DFT results

- Ru2GdGe2 (I4/mmm), under biaxial strain of -0.5% in the (001) plane: PBEsol theoretical band gap 0.0 eV